Simulation summary

We ran DFT-r2SCAN on B31 NiSi and found that its average DOS within approximately ±0.2 eV of the Fermi level is 0.241 states/eV per atom.
We ran DFT-PBEsol on body-centered cubic Au and found that its average DOS within approximately ±0.2 eV of the Fermi level is 0.281 states/eV per atom and its mean Fermi velocity ⟨v_F⟩ is 14.07 10⁵ m/s.
When a (110)-oriented surface of CsCl-type MgSc (15.1 Å film) is calculated with r2SCAN+rVV10, the average DOS within approximately ±0.2 eV of the Fermi level is 1.290 states/eV per atom.
We ran PBEsol+D3(BJ) on a (11-20)-oriented surface of InBPAs (P3m1) (5.6 Å film) (remark: doubtful) and found that its average DOS within approximately ±0.2 eV of the Fermi level is 0.165 states/eV per atom.
We ran revPBE on a (110)-oriented surface of PdSn4 intermetallic (Ccce) (8.6 Å film) and found that its average DOS within approximately ±0.2 eV of the Fermi level is 0.453 states/eV per atom.
We ran DFT-r2SCAN on a (001) film of PtGa (about 8 Å thick) and found that its average DOS within approximately ±0.2 eV of the Fermi level is 0.274 states/eV per atom.
When a (111) film of Mo (about 8 Å thick, with W for the outermost Mo) is calculated with vdW-DF2, the average DOS within approximately ±0.2 eV of the Fermi level is 0.685 states/eV per atom.
We ran DFT-r2SCAN on TaP (P-6m2) and found that its average DOS within approximately ±0.2 eV of the Fermi level is 0.145 states/eV per atom.
We ran DFT (LDA) on a two-dimensional (2D) nanosheet of Td-WTe2 (2 layers) and found that its average DOS within approximately ±0.2 eV of the Fermi level is 0.199 states/eV per atom.
We ran DFT-PBE on TaB (Fm-3m) and found that its average DOS within approximately ±0.2 eV of the Fermi level is 0.186 states/eV per atom and its mean Fermi velocity ⟨v_F⟩ is 6.123 10⁵ m/s.
When the (100) surface of Ti2GeSi3 (C2) (8.4 Å film) is calculated with DFT-PBE, the average DOS within approximately ±0.2 eV of the Fermi level is 0.474 states/eV per atom.
We ran DFT-PBE on TaMo intermetallic (Cmmm) and found that its average DOS within approximately ±0.2 eV of the Fermi level is 0.726 states/eV per atom and its mean Fermi velocity ⟨v_F⟩ is 6.453 10⁵ m/s.